Computed values

Compound; System; Functional; Remark; Result
bimolecular gas-phase abstraction step H + SiH₃N(CH₃)₂ → SiH₃N(CH₂)(CH₃) + H₂; -; transition-state theory with Eckart tunneling on r2SCAN-D4//ωB97X-D3(BJ); -; "log10 of the rate constant in cm³ molecule⁻¹ s⁻¹ (100 °C, high-pressure limit) -9.0; log10 of the rate constant in cm³ molecule⁻¹ s⁻¹ (200 °C, high-pressure limit) -9.2; log10 of the rate constant in cm³ molecule⁻¹ s⁻¹ (300 °C, high-pressure limit) -9.4; log10 of the rate constant in cm³ molecule⁻¹ s⁻¹ (400 °C, high-pressure limit) -9.5"
HF₂⁻ attack on GeH(SiH₃)F–H (molecular model of SiGe) in water with rupture of the Ge–H bond; 3 additional explicit water molecules, 1 M etchant, direct pathway without an adduct, not the lowest path found; DLPNO-CCSD(T)/CBS//B3LYP-D4 plus ωB97M-V/SMD solvation; "this method missed its lab check; ωB97M-V's barriers for Ge and SiGe are far above those from measured etch rates"; Gibbs energy barrier at 25 °C (largest rise from the reactants or any minimum reached first) 136.4 kJ/mol
POF3 adsorbed on Rh(211); -; detailed balance with unit sticking on r2SCAN+rVV10//rev-vdW-DF2; "the same calculation in rev-vdW-DF2 missed its lab check on binding energies; some starts fell apart, so it may be short-lived; the slab's lower magnetic state isn't used"; "log10 of the desorption rate constant in s⁻¹ (200 °C) 6.0; log10 of the desorption rate constant in s⁻¹ (300 °C) 7.8; log10 of the desorption rate constant in s⁻¹ (400 °C) 9.1"
a-In–Ga–Zn–O with cation ratio In:Ga:Zn = 3:1:1; "O atom (neighbours Ga at 1.88 Å (which has 4 O), Zn at 2.04 Å (3 O), In at 2.12 Å (5 O), Zn at 2.15 Å (5 O); 2.56 Å from the defect) at an O vacancy (charge 0; the missing O was bonded to 2 In and 2 Zn; nearest metals In at 1.8 Å, Zn at 2.0 Å, Zn at 2.1 Å, In at 2.4 Å and Zn at 3.2 Å), broadened by 1 eV, energy scale aligned to the experimental peak of ZnO"; LAK with a full core hole on r2SCAN geometries; "such values missed their lab check; a learned potential made the glass"; "onset of the O K-edge absorption (where the cross-section reaches 0.25 Mb) 531.93 eV; centroid of the O K-edge absorption (over 528 to 548 eV) 538.41 eV; peak energy of the O K-edge absorption (1st of 2 peaks) 534.5 eV; peak energy of the O K-edge absorption (2nd of 2 peaks) 537.9 eV"
[Mg(H₂O)₆]²⁺ + C₄H₄O₆²⁻ = [Mg(C₄H₄O₆)(H₂O)₅] + H₂O (aqueous); ligand, in any protonation state: L-tartrate; LC-ωPBE-D3(BJ)/SMD//B3LYP-D4 with no outer waters; "the same calculation in ωB97M-V/SMD missed its lab check; the method's mean absolute error on like measurements is 8.8 log units"; log10 of the binding constant at 25 °C 6.7
gas-phase dissociative electron attachment e⁻ + ZrEtCl2 → ZrCl2 + C2H5⁻; -; PBE0-D3(BJ)//ωB97X-D3(BJ); not checked against measurements; thermochemical threshold energy at 0 K 3.33 eV
[Co(C₆H₅N₃)(H₂O)₅]³⁺(aq); "octahedral, singlet, ligand bound by 1 ring N, protonated at ring N; ligand, in any protonation state: benzotriazole"; B3LYP-D4/C-PCM with no outer waters; -; "bond length from Co to the ligand's ring N 1.903 Å; shortest bond length from Co to water 1.916 Å; longest bond length from Co to water 1.943 Å"
S at the Rh(111)/TiN(111) coincidence interface with Ti-terminated TiN; one solute atom per 1.00 nm², with TiN strained -0.4% and -0.4% to fit a 16:13 surface-cell match at 13.9° rotation; GGA-PBEsol; "the same calculation in r2SCAN missed its lab check; an idealized interface, with no sites tried inside the TiN; the conductor would break within itself first"; Rice-Wang change in the work of separation per solute atom (negative if embrittling) (solute on the TiN fracture surface) -3.60 eV